First-principles data

DFT-HSE06 gives CuBiS2 (11-20) (R-3m) (4.2 Å film) a surface energy of 0.12 J/m2.
r2SCAN+D3(BJ) gives alpha-Ti2O3 (11-20) (10.1 Å film) a surface energy of 1.76 J/m2.
WC predicts that the (010) surface of BaRuCoO5 (C2/c) (9.3 Å film) (remark: doubtful: it includes the strain energy of another functional's geometry) has a surface energy of 1.67 J/m2.
SevenNet-l3i5 (machine-learned potential) gives RhCo2 (101) (P4/nmm) (10.0 Å film) a surface energy of 2.20 J/m2.
DFT (LDA) predicts that Rh2NiAl3 (101) (P4/mmm) (11.2 Å film) (remark: doubtful: it includes the strain energy of another functional's geometry) has a surface energy of 2.84 J/m2.
PBEsol+D3 predicts that CsHg2GaTe4 (001) (I222) (9.4 Å film) (remark: doubtful: it includes the strain energy of another functional's geometry) has a surface energy of 0.27 J/m2.
DFT-r2SCAN predicts that Ti2Cu3Al (100) (Cmmm) (8.3 Å film) (remark: doubtful: it includes the strain energy of another functional's geometry) has a surface energy of 1.68 J/m2.
PET-MAD-S 1.6 (machine-learned potential) predicts that ordered Mg0.25Cd0.25Zn0.5Te (11-20) (P3m1) (11.0 Å film) has a surface energy of 0.27 J/m2.
rev-vdW-DF2 predicts that K2TiBr4I2 (001) (C2/m) (12.5 Å film) (remark: doubtful: it includes the strain energy of another functional's geometry) has a surface energy of 0.13 J/m2.
DFT-r2SCAN gives CaHgSn (11-20) (P63mc) (9.6 Å film) a surface energy of 0.75 J/m2.
DFT-HSE06 gives Sc2Te3 (010) (Immm) (17.3 Å film) a surface energy of 0.26 J/m2.
DFT-r2SCAN predicts that LaRh2B2N (100) (I4/mmm) (3.9 Å film) has a surface energy of 1.91 J/m2.
vdW-DF3-opt2 predicts that the (010) surface of Sr5CaO6 (C2/m) (16.1 Å film) (remark: doubtful: it includes the strain energy of another functional's geometry) has a surface energy of 1.32 J/m2.
DFT-r2SCAN predicts that Ag5SF4 (110) (I4/m) (11.0 Å film) (remark: doubtful: it includes the strain energy of another functional's geometry) has a surface energy of 0.53 J/m2.
DFT-HSE06 gives ScZrN2 (11-20) (R-3m) (4.8 Å film) (remark: doubtful: it includes the strain energy of another functional's geometry) a surface energy of 3.13 J/m2.
DFT (LDA) predicts that Cs2BiF6 (10-10) (P-3m1) (22.4 Å film) (remark: doubtful: it includes the strain energy of another functional's geometry) has a surface energy of 0.23 J/m2.
DFT-r2SCAN predicts that SnGe2SeTe2 (010) (Cm) (8.3 Å film) (remark: doubtful: it includes the strain energy of another functional's geometry) has a surface energy of 0.17 J/m2.
DFT-r2SCAN gives Hf3Zn2In (101) (P4/mmm) (11.7 Å film) a surface energy of 1.85 J/m2.
HISS+SOC predicts that the (101) surface of ScTe4 (P4/mcc) (9.7 Å film) (remark: doubtful: it includes the strain energy of another functional's geometry) has a surface energy of 0.13 J/m2.
DFT-PBEsol predicts that ordered YTe0.5Se0.5 (11-20) (P63/mmc) (8.2 Å film) has a surface energy of 0.98 J/m2.
r2SCAN+D3(BJ) gives Sc3S2 (0001) (R-3c) (5.8 Å film) a surface energy of 1.47 J/m2.
DFT (LDA) gives Sc4RhPd3 (110) (P4/mmm) (6.8 Å film) (remark: doubtful: it includes the strain energy of another functional's geometry) a surface energy of 1.64 J/m2.
DFT-r2SCAN gives Pd8SnAs2 (100) (P-1) (4.5 Å film) a surface energy of 1.18 J/m2.
SevenNet-l3i5 (machine-learned potential) predicts that CeTi2O6 (10-11) (P-31m) (13.0 Å film) has a surface energy of 0.61 J/m2.